DFT results

Compound; Space group; System; Functional; Remark; Result
titanium disilicide; Fddd; free-standing 0.87 nm thick (111) film, a < b < c setting, 14 atomic layers, Si-terminated on both faces with the cut 0.28 Å above the next Si layer, ordered O adlayer of 4.4 atoms/nm² on the top face, 300 K, current along [1-10], projected onto atomic spheres; DFT (r2SCAN); partly reconstructed from the ideal cut; "share of the ballistic conductance (layer 6 from the top, Si) 2.2 %; share of the ballistic conductance (layer 7 from the top, Si) 1.7 %; share of the ballistic conductance (layer 8 from the top, Si) 2.0 %; share of the ballistic conductance (layer 9 from the top, Si) 2.1 %; share of the ballistic conductance (layer 10 from the top, Ti) 17.6 %; share of the ballistic conductance (layer 11 from the top, Ti) 19.3 %"
cobalt metal; Fm-3m; free-standing 1.27 nm diameter [110] nanowire, 30 atoms per unit cell, T = 300 K, transport along the wire axis, projected onto atomic spheres; DFT (PBEsol); -; share of the ballistic conductance (on the undercoordinated atoms) 56.0 %
tantalum heminitride; P-3m1; free-standing 1.96 nm thick (0001) film, 12 atomic layers thick, Ta surface and N subsurface layers 1.26 Å apart on each side before relaxation, [11-20] transport at 300 K, resolved by projection onto atom-centered spheres; DFT (r2SCAN); -; "share of the ballistic conductance (layer 1 from the top, Ta) 11.4 %; share of the ballistic conductance (layer 2 from the top, N) 2.0 %; share of the ballistic conductance (layer 3 from the top, Ta) 11.4 %; share of the ballistic conductance (layer 4 from the top, Ta) 9.6 %; share of the ballistic conductance (layer 5 from the top, N) 1.7 %; share of the ballistic conductance (layer 6 from the top, Ta) 13.8 %"
niobium monophosphide; I4_1md; free-standing 0.66 nm thick (112) film, [1-10] transport at 300 K, asymmetrically terminated film of 6 atomic planes, Nb-terminated top side decorated with ordered Cl adatoms at an areal density of 3.4 nm⁻², using atomic-sphere projection weights; DFT (r2SCAN); "magnetic here, unlike the bulk, perhaps spuriously; functionals differ widely on its moments"; "share of the ballistic conductance (on the adsorbed Cl) 1.0 %; share of the ballistic conductance (layer 1 from the top, Nb) 42.1 %; share of the ballistic conductance (layer 2 from the top, P) 2.8 %; share of the ballistic conductance (layer 3 from the top, Nb) 16.2 %; share of the ballistic conductance (layer 4 from the top, P) 0.9 %; share of the ballistic conductance (layer 5 from the top, Nb) 34.0 %"
tungsten silicide; I4/mmm; free-standing 2 nm diameter [110] nanowire, 106 atoms per unit cell, composition W36Si70, T = 300 K, transport along the wire axis, projected onto atomic spheres; DFT (r2SCAN); -; share of the ballistic conductance (on the undercoordinated atoms) 67.0 %
copper dialuminide; I4/mcm; free-standing 3.11 nm thick (110) film, 29 atomic planes, both surfaces truncated at the Al plane 1.35 Å above the next Al plane, ordered array of 4.9 O adatoms per nm² on the upper surface, current in the [001] direction at 300 K, site-projected within atomic spheres; DFT (r2SCAN); -; "share of the ballistic conductance (layer 18 from the top, Al) 1.7 %; share of the ballistic conductance (layer 19 from the top, Cu) 8.3 %; share of the ballistic conductance (layer 20 from the top, Al) 1.6 %; share of the ballistic conductance (layer 21 from the top, Al) 3.1 %; share of the ballistic conductance (layer 22 from the top, Al) 1.6 %; share of the ballistic conductance (layer 23 from the top, Cu) 7.7 %"
moly disilicide; I4/mmm; free-standing 1.19 nm thick (101) film, conduction along [010] at 300 K, partitioned by atomic-sphere projection weights, slab of 12 atomic layers cleaved to leave Si 0.99 Å above the underlying Mo plane on each face, ordered array of 7.4 H adatoms per nm² on the upper face; DFT (r2SCAN); -; "share of the ballistic conductance (on the adsorbed H) 0.1 %; share of the ballistic conductance (layer 1 from the top, Si) 1.4 %; share of the ballistic conductance (layer 2 from the top, Mo) 14.0 %; share of the ballistic conductance (layer 3 from the top, Si) 0.4 %; share of the ballistic conductance (layer 4 from the top, Si) 0.7 %; share of the ballistic conductance (layer 5 from the top, Mo) 10.6 %"
zirconium disilicide; Cmcm; free-standing 1.73 nm thick (010) film, 11 atomic layers thick, Si surface and Zr subsurface layers 2.14 Å apart on each side before relaxation, [001] transport at 300 K, resolved by projection onto atom-centered spheres; DFT (r2SCAN); -; "share of the ballistic conductance (layer 1 from the top, Si) 18.6 %; share of the ballistic conductance (layer 2 from the top, Zr) 16.5 %; share of the ballistic conductance (layer 3 from the top, Si) 2.6 %; share of the ballistic conductance (layer 4 from the top, Si) 2.0 %; share of the ballistic conductance (layer 5 from the top, Zr) 8.8 %; share of the ballistic conductance (layer 6 from the top, Si) 3.1 %"
rhodium monosilicide; Pnma; free-standing 0.94 nm diameter [100] nanowire, 28 atoms per unit cell, composition Rh14Si14, T = 300 K, transport along the wire axis, projected onto atomic spheres; DFT (r2SCAN); "partly reconstructed from the ideal cut; very sensitive to the Fermi level"; share of the ballistic conductance (on the undercoordinated atoms) 80.0 %
IrAl3; P6_3/mmc; free-standing 1.94 nm thick (10-10) film, 16 atomic layers thick, Al-terminated top and bottom, current in the [1-210] direction at 300 K, site-projected within atomic spheres; DFT (r2SCAN); partly reconstructed from the ideal cut; "share of the ballistic conductance (layer 7 from the top, Al) 1.2 %; share of the ballistic conductance (layer 8 from the top, Al/Ir) 4.7 %"